When CoNiPt2 in Pmmm is calculated with r2SCAN meta-GGA, the width of the energy range where the principal components of Re ε differ in sign is 0.00 eV and the ⟨ε_2^inter⟩ (800–2500 nm) is 45.